At the DFT-HSE06 level, TaRh2Ga (I4/mmm) shows a density of states within about 0.2 eV of the Fermi level of 0.126 states/eV per atom, a shear modulus (Hill average) of 100.8 GPa, a Young's modulus (Hill average) of 266.4 GPa, an elastic constant C11 of 323.5 GPa, an elastic constant C12 of 221.0 GPa and an elastic constant C13 of 184.4 GPa.

According to BEEF-vdW, barium ruthenium rhodium germanide (Ba2RuRhGe2) (P-4m2, No. 115) has a density of states within about 0.2 eV of the Fermi level of 0.678 states/eV per atom.

At the optB88-vdW level, calcium titanium copper germanide (CaTiCu2Ge) (I-4m2, No. 119) (in the unit cell of CaTiIr2Ge) shows a density of states within about 0.2 eV of the Fermi level of 0.594 states/eV per atom.

At the r2SCAN+rVV10 level, YGaAl2 intermetallic (P4/mmm, No. 123) shows a density of states within about 0.2 eV of the Fermi level of 0.359 states/eV per atom.

At the BEEF-vdW level, Au5Ag intermetallic (Cmmm, No. 65) ([010] axis strained uniaxially by -1%) shows a density of states within about 0.2 eV of the Fermi level of 0.301 states/eV per atom, an energy relative to the unstrained cell of 0.227 meV/atom and a uniaxial stress, positive in tension of -0.233 GPa.

According to DFT-r2SCAN, Ti3ReNi2 intermetallic (P4/mmm, No. 123) (under uniaxial strain of +3% in the [100] direction, other dimensions fixed) has a density of states within about 0.2 eV of the Fermi level of 1.058 states/eV per atom, an energy relative to the unstrained cell of 10.69 meV/atom and a uniaxial stress, positive in tension of 8.016 GPa.

According to HISS, Z phase (CrTaN) has a density of states within about 0.2 eV of the Fermi level of 0.272 states/eV per atom, a shear modulus (Hill average) of 226.3 GPa, a Young's modulus (Hill average) of 558.0 GPa, an elastic constant C11 of 745.1 GPa, an elastic constant C12 of 250.6 GPa and an elastic constant C13 of 154.3 GPa.

At the DFT (LDA) level, MnAuGa intermetallic (P63/mmc, No. 194) shows a density of states within about 0.2 eV of the Fermi level of 0.663 states/eV per atom, a spin polarisation near the Fermi level of -38.90 % and a largest spin moment on one atom of 3.211 μB.

At the mBEEF level, MnRuAuAl intermetallic (F-43m, No. 216) shows a density of states within about 0.2 eV of the Fermi level of 0.449 states/eV per atom, a mean Fermi velocity of 4.568 10⁵ m/s, a spin polarisation near the Fermi level of 2.28 % and a largest spin moment on one atom of 3.953 μB.

According to DFT (LDA), ZrPd2Au (I4/mmm) has a density of states within about 0.2 eV of the Fermi level of 0.319 states/eV per atom and a mean Fermi velocity of 5.982 10⁵ m/s.

According to vdW-DF-cx, GeMo3C3Sn (Amm2) has a density of states within about 0.2 eV of the Fermi level of 0.388 states/eV per atom.

According to DFT-HSE06, Hf2Mn3Ir intermetallic (R-3m, No. 166) (-1% isotropic strain within the (11-20) plane) (remark: not the ground state) has a density of states within about 0.2 eV of the Fermi level of 0.370 states/eV per atom, a spin polarisation near the Fermi level of 1.63 %, a largest spin moment on one atom of 3.737 μB, an energy relative to the unstrained cell of 3.063 meV/atom and a mean in-plane stress, positive in tension of -3.026 GPa.

According to DFT-PBEsol, strontium titanium germanide (SrTiGe) (P4/nmm, No. 129) has a density of states within about 0.2 eV of the Fermi level of 1.122 states/eV per atom, a spin polarisation near the Fermi level of 1.24 %, a shear modulus (Hill average) of 20.20 GPa, a Young's modulus (Hill average) of 47.08 GPa, an elastic constant C11 of 86.39 GPa and an elastic constant C12 of 22.34 GPa.

At the vdW-DF-C09 level, ScZr3Sn2 intermetallic (P-4m2, No. 115) shows a density of states within about 0.2 eV of the Fermi level of 0.904 states/eV per atom.

At the DFT (LDA) level, AgIrZn2 intermetallic (I-4m2, No. 119) shows a density of states within about 0.2 eV of the Fermi level of 0.455 states/eV per atom and a mean Fermi velocity of 5.809 10⁵ m/s.

According to TM, hcp indium (P63/mmc, No. 194) has a density of states within about 0.2 eV of the Fermi level of 0.478 states/eV per atom and a mean Fermi velocity of 14.10 10⁵ m/s.

At the SCAN level, NbRu4Al3 (Pmmm) shows a density of states within about 0.2 eV of the Fermi level of 0.534 states/eV per atom.

At the r2SCAN+rVV10 level, Hf5Si (R32) shows a density of states within about 0.2 eV of the Fermi level of 0.580 states/eV per atom.

At the LDA (VWN) level, lutetium tantalum phosphide (LuTaP2) (P63/mmc, No. 194) shows a density of states within about 0.2 eV of the Fermi level of 0.068 states/eV per atom.

At the BEEF-vdW level, MgScZn (P-62m) shows a density of states within about 0.2 eV of the Fermi level of 0.764 states/eV per atom.

At the DFT-r2SCAN level, Hf3Ru2Cu intermetallic (P4/mmm, No. 123) shows a density of states within about 0.2 eV of the Fermi level of 0.488 states/eV per atom, a Drude plasma energy (mean over directions) of 4.071 eV, a Drude plasma energy (in the basal plane) of 4.331 eV, a Drude plasma energy (along c) of 3.492 eV, a resistivity times mean free path, ρλ (mean over directions) of 15.01 10⁻¹⁶ Ω m² and a resistivity times mean free path, ρλ (in the basal plane) of 13.51 10⁻¹⁶ Ω m².

According to DFT-r2SCAN, TiTa2W (P4/mmm) has a density of states within about 0.2 eV of the Fermi level of 1.331 states/eV per atom and a mean Fermi velocity of 4.113 10⁵ m/s.

At the TPSS level, HfTi5C3 (P31m) shows a density of states within about 0.2 eV of the Fermi level of 0.749 states/eV per atom.

At the DFT (LDA) level, hafnium tantalum bismuth phosphide (Hf3TaBi2P2) (P3m1, No. 156) shows a density of states within about 0.2 eV of the Fermi level of 0.312 states/eV per atom.

According to rev-vdW-DF2, lead dioxide (C2/m, No. 12) ([010] axis strained uniaxially by +2%) has a density of states within about 0.2 eV of the Fermi level of 0.154 states/eV per atom.

At the DFT (LDA) level, copper germanium telluride (Imm2, No. 44) (-1% isotropic strain within the (010) plane) shows a density of states within about 0.2 eV of the Fermi level of 0.172 states/eV per atom.

According to DFT-r2SCAN, Rh3Mg2In intermetallic (P4/mmm, No. 123) has a density of states within about 0.2 eV of the Fermi level of 0.395 states/eV per atom, a Drude plasma energy (mean over directions) of 5.939 eV, a Drude plasma energy (in the basal plane) of 6.155 eV, a Drude plasma energy (along c) of 5.484 eV, a resistivity times mean free path, ρλ (mean over directions) of 10.46 10⁻¹⁶ Ω m² and a resistivity times mean free path, ρλ (in the basal plane) of 9.616 10⁻¹⁶ Ω m².

At the WC level, ZrCuIn2 (P4/mmm) (on the lattice of ZrAgIn2) shows a density of states within about 0.2 eV of the Fermi level of 0.401 states/eV per atom and a mean Fermi velocity of 5.540 10⁵ m/s.

At the DFT-r2SCAN level, TiPdAu intermetallic (I4mm, No. 107) (-1% isotropic strain within the (110) plane) shows a density of states within about 0.2 eV of the Fermi level of 0.456 states/eV per atom, a mean Fermi velocity of 4.101 10⁵ m/s, an energy relative to the unstrained cell of 3.775 meV/atom and a mean in-plane stress, positive in tension of -3.937 GPa.

According to DFT-PBEsol, RuK2ClBr5 (I4mm, No. 107) has a density of states within about 0.2 eV of the Fermi level of 0.562 states/eV per atom, a spin polarisation near the Fermi level of -99.21 % and a largest spin moment on one atom of 1.284 μB.

According to DFT-r2SCAN, NiGe (P213) (remark: doubtful: the average over energy may be far from the value at the Fermi level itself, and can even change the other way) has a density of states within about 0.2 eV of the Fermi level of 0.392 states/eV per atom.

According to DFT-HSE06, thallium gallium disulfide (I4/mcm, No. 140) has a density of states within about 0.2 eV of the Fermi level of 0.055 states/eV per atom.